DFT results

orthorhombic antimony selenide bromide [#62]
functional: r2SCAN+rVV10
density: 5.37 g/cm³
energy above competing phases: -38 meV/atom
cohesive energy: 2.82 eV/atom
observed: density 5.57 g/cm³ (298 K, X-ray)